ωB97M-V//ωB97X-D3(BJ) run on gas-phase dissociative electron attachment e⁻ + Nb(O)Me → NbO⁻ + CH3 (remark: not checked against measurements) finished: thermodynamic threshold energy at 0 K = 1.47 eV
ωB97M-V//ωB97X-D3(BJ) run on the gas-phase dissociative electron attachment e⁻ + SiMe3(NCO) → SiMe2(NCO) + CH3⁻ (remark: not checked against measurements) finished: thermodynamic threshold energy at 0 K = 4.00 eV
ωB97M-V//ωB97X-D3(BJ) run on gas-phase ion-pair formation e⁻ + Rh(EtCp)(cod) → Rh(cod)⁺ + EtCp⁻ + e⁻, cod: 1,5-cyclooctadiene (remark: not checked against measurements) finished: thermodynamic threshold energy at 0 K = 8.24 eV
B2GP-PLYP-D3(BJ)//ωB97X-D3(BJ) run on gas-phase ion-pair formation e⁻ + PhNO2 → C6H4NO2⁺ (SMILES O=[N+]([O-])c1[c]cccc1) (rearranged) + H⁻ + e⁻, parent molecule: nitrobenzene (remark: not checked against measurements) finished: thermodynamic threshold energy at 0 K = 11.98 eV